DFT results

Mo(110), with half a layer of O in threefold hollows (2×1), surface Mo atom (bonded to O and 10 Mo, and to O of the adsorbate; 1.1 Å below the adsorbate-free surface's top heavy atom; one of 3 alike) beside reacted RuO4 (split into O3Ru (on Mo) and O (on Mo)), coverage 0.89 per nm² / RPBE ΔSCF on r2SCAN+rVV10 geometries (remark: its lab check passed, but had no case like this; other products may be lower) / core-level Mo 3d5/2 binding energy (from the Fermi level, calibrated to one measured line): 228.19 eV / core-level Mo 3d5/2 binding-energy shift (relative to the substrate's own line): 0.29 eV